Formula	Symmetry	Method	Remark	Heat of formation [eV/atom]
Nb$_{3}$HfO$_{8}$	Immm	PBE	-	-2.75
InAlO$_{3}$	R32	PBEsol	-	-2.32
La6Mn6Si17	I-43m	PBE	-	-0.06
SnAuMgLi	F$\bar{4}$3m	optB88-vdW	-	-0.40
ordered In$_{0.5}$Ga$_{0.375}$Al$_{0.125}$N	Pm	AM05	-	-0.41
Mo$_{3}$TaCN	Cm	LDA	doubtful: it includes the strain energy of another functional's geometry	-0.41
NbYC$_{2}$	R$\bar{3}$m	r2SCAN	doubtful: it includes the strain energy of another functional's geometry	-0.62
WRuO4	P-421m	PBEsol	-	-1.69
PbGeSi4	P3m1	r2SCAN	-	0.21
Tb3CoPt2Ga3	P-62m	PBE	-	-0.89
CuAu-ordered InGaP2	P-4m2	SevenNet-l3i5 (machine-learned potential)	-	-0.31
NbVO$_{4}$	P$\bar{4}$m2	WC	doubtful: it includes the strain energy of another functional's geometry	-2.42